[DFT (PBEsol)] La8Al2Ge [C2/m], (100) surface, 8.8 Å film: surface energy = 1.1 J/m2
[DFT (PBEsol)] LaPdNiSb2 [P4/nmm], neutral Sb-on-Pd antisite defect, 30-atom cell, μi = μi(pure element): defect formation energy = 2.4 eV
[r2SCAN meta-GGA] Ni2CuAl4 [C2/m] (remark: doubtful): density of states within about 0.4 eV of the Fermi level = 0.304 states/eV per atom
[HSE06 hybrid DFT] thortveitite-type Sc2Ge2O7, Li incorporated on the Ge sublattice, 1 in every 6 substituted: calculated widest gap near the Fermi level = 3.139 eV, calculated gap between filled and empty levels = 2.510 eV, net spin moment of the cell = 3 μB, largest spin moment on one atom = 0.832 μB
[DFT (PBEsol)] Gd4Sb3 [I-43d], Zr incorporated on the Gd sublattice, 1 in every 16 substituted: density of states within about 0.4 eV of the Fermi level = 2.409 states/eV per atom, spin polarisation near the Fermi level = -69.08 %, net spin moment of the cell = 111.3 μB, largest spin moment on one atom = 7.227 μB
[DFT (PBEsol)] TaAu, slab cut parallel to the (101) plane, around 12 Å thick, {111} surface in the parent cubic setting, substitutional Nb on the outermost Ta sites: mean distance to the nearest neighbour = 2.796 Å, height between the outermost atoms = 9.411 Å, distance from a replaced site to the nearest atom of the rest of the film = 2.733 Å
[SOGGA11] Zr3In [P63/mmc], Cd incorporated on the In sublattice (site 2 of 2), 1 in every 8 substituted (remark: doubtful: it includes the strain energy of another functional's geometry): substitution energy = 0.8 eV
[PET-OMAD-S (machine-learned potential)] Ca6Cu14MgZn2Ag [R3m]: bulk modulus = 74 GPa
[GW (G0W0 from r²SCAN)] Sb2Se2Te [R-3m], Fe substituting for Sb, 1 in 14: calculated widest gap near the Fermi level = 0.742 eV, calculated gap between filled and empty levels = 0.742 eV
[TASK] SnCl2 [C2/m], sheet, 1 layer: electron affinity = 3.0 eV
[DFT (PBEsol)] CsRbCaCl4 [I4mm]: calculated band gap = 5.0 eV
[MS0] Ni2Cu2Al3(11-20) slab [R3m], 6.7 Å thick film (remark: doubtful: it includes the strain energy of another functional's geometry): surface energy = 1.5 J/m2
[DFT (PBEsol)] RaPdO3 [P63mc], Ag substituting for Pd, 1 in 6 (remark: doubtful: the cell isn't fully relaxed): calculated widest gap near the Fermi level = 1.017 eV, calculated gap between filled and empty levels = 0.000 eV
[r2SCAN meta-GGA] stannite-type Cu2HgGeS4(1 0 0) slab, 5.5 Å thick film: mean distance to the nearest neighbour = 2.213 Å, distance between the film's outermost nuclei = 5.396 Å, shortest distance between two atoms = 2.146 Å
[HSE12] Bi2Sb2S3Te3, isolated sheet: calculated widest gap near the Fermi level = 0.617 eV, calculated gap between filled and empty levels = 0.617 eV
[DFT (PBEsol)] Co2BiO6 [P-31m], neutral Bi-on-Co antisite defect, supercell size: 27 atoms: density of states within about 0.4 eV of the Fermi level = 0.585 states/eV per atom, spin polarisation near the Fermi level = -33.12 %, net spin moment of the cell = 3.407 μB, largest spin moment on one atom = 0.537 μB